Simulation summary

Calculations on a Pt₃Al electrode on a-SiO₂ with DFT-r2SCAN (remark: a learned potential made the glass) yield an effective workfunction Φ_eff of 4.84 eV, a metal work function after separation from the dielectric of 5.13 eV and an unrelaxed W_sep of 0.465 J m⁻². Calculations on a BeRu electrode on a-HfO₂ with DFT-r2SCAN (remark: a learned potential made the glass; this method failed a lab check: effective work function on HfO₂) yield an effective workfunction Φ_eff of 4.16 eV. With DFT-r2SCAN, we obtain for an AlPb electrode on a-SiO₂ (remark: a learned potential made the glass) an effective workfunction Φ_eff of 3.83 eV, a metal work function after separation from the dielectric of 3.83 eV and an unrelaxed W_sep of 0.175 J m⁻². With DFT-r2SCAN, we obtain for a Nb₃Al electrode on a-SiO₂ (remark: a learned potential made the glass) an effective workfunction Φ_eff of 3.88 eV, a metal work function after separation from the dielectric of 3.92 eV and an unrelaxed W_sep of 1.58 J m⁻². Calculations on Tl3Zr on amorphous Al2O3 with DFT-r2SCAN (remark: a learned potential made the glass; this method failed a lab check: effective work function on HfO₂) yield an effective workfunction Φ_eff of 3.75 eV. With DFT-r2SCAN, we obtain for a NbPd electrode on a-ZrO₂ (remark: a learned potential made the glass; this method failed a lab check: effective work function on HfO₂) an effective workfunction Φ_eff of 4.07 eV. With DFT-r2SCAN, we obtain for a LuTi electrode on a-HfO₂ (remark: a learned potential made the glass; this method failed a lab check: effective work function on HfO₂) an effective workfunction Φ_eff of 3.30 eV. Calculations on a RuZr electrode on a-SiO₂ with DFT-r2SCAN (remark: a learned potential made the glass) yield an effective workfunction Φ_eff of 3.74 eV, a metal work function after separation from the dielectric of 3.30 eV and an unrelaxed W_sep of 2.23 J m⁻². Calculations on PtZn on amorphous SiO2 with DFT-r2SCAN (remark: a learned potential made the glass) yield an effective workfunction Φ_eff of 3.98 eV, a metal work function after separation from the dielectric of 4.33 eV and an unrelaxed W_sep of 0.308 J m⁻². Calculations on a W₃Ta electrode on a-ZrO₂ with DFT-r2SCAN (remark: a learned potential made the glass; this method failed a lab check: effective work function on HfO₂) yield an effective workfunction Φ_eff of 3.95 eV. Calculations on Ag3Al on amorphous HfSiO4 with DFT-r2SCAN (remark: a learned potential made the glass; this method failed a lab check: effective work function on HfO₂) yield an effective workfunction Φ_eff of 4.13 eV. Calculations on a Hf₃Pt electrode on a-ZrO₂ with DFT-r2SCAN (remark: a learned potential made the glass; this method failed a lab check: effective work function on HfO₂) yield an effective workfunction Φ_eff of 3.67 eV. With DFT-r2SCAN, we obtain for a PtSr electrode on a-HfO₂ (remark: a learned potential made the glass; this method failed a lab check: effective work function on HfO₂) an effective workfunction Φ_eff of 3.44 eV. Calculations on a W₃Lu electrode on a-ZrO₂ with DFT-r2SCAN (remark: a learned potential made the glass; this method failed a lab check: effective work function on HfO₂) yield an effective workfunction Φ_eff of 3.59 eV. With DFT-r2SCAN, we obtain for a CrSi₃ electrode on a-Al₂O₃ (remark: a learned potential made the glass; this method failed a lab check: effective work function on HfO₂) an effective workfunction Φ_eff of 4.23 eV. Calculations on Al3Hf on amorphous Al2O3 with DFT-r2SCAN (remark: a learned potential made the glass; this method failed a lab check: effective work function on HfO₂) yield an effective workfunction Φ_eff of 3.64 eV. With DFT-r2SCAN, we obtain for a FeTa electrode on a-HfO₂ (remark: a learned potential made the glass; this method failed a lab check: effective work function on HfO₂) an effective workfunction Φ_eff of 3.71 eV. With DFT-r2SCAN, we obtain for an Au₃Hf electrode on a-ZrO₂ (remark: a learned potential made the glass; this method failed a lab check: effective work function on HfO₂) an effective workfunction Φ_eff of 4.08 eV. Calculations on an Au₃Ir electrode on a-HfSiO₄ with DFT-r2SCAN (remark: a learned potential made the glass; this method failed a lab check: effective work function on HfO₂) yield an effective workfunction Φ_eff of 5.14 eV. Calculations on a SbTi electrode on a-Al₂O₃ with DFT-r2SCAN (remark: a learned potential made the glass; this method failed a lab check: effective work function on HfO₂) yield an effective workfunction Φ_eff of 4.21 eV. With DFT-r2SCAN, we obtain for a Be electrode on a-HfO₂ (remark: a learned potential made the glass; this method failed a lab check: effective work function on HfO₂) an effective workfunction Φ_eff of 3.50 eV. With DFT-r2SCAN, we obtain for a HfTi electrode on a-HfO₂ (remark: a learned potential made the glass; this method failed a lab check: effective work function on HfO₂) an effective workfunction Φ_eff of 3.56 eV. With DFT-r2SCAN, we obtain for a Ga₃Ta electrode on a-SiO₂ (remark: a learned potential made the glass) an effective workfunction Φ_eff of 4.32 eV, a metal work function after separation from the dielectric of 4.38 eV and an unrelaxed W_sep of 0.157 J m⁻². With DFT-r2SCAN, we obtain for a Ca₃W electrode on a-HfSiO₄ (remark: a learned potential made the glass; this method failed a lab check: effective work function on HfO₂) an effective workfunction Φ_eff of 3.53 eV.